Calculated properties

Compound  Symmetry  Case  Method  Remark  Formation energy [eV]
MgIr4Zn2Ga  P4/mmm  neutral Zn vacancy (site 2 of 2), 32-atom cell, from the pure elements  HSE  doubtful: it includes the strain energy of another functional's geometry  3.90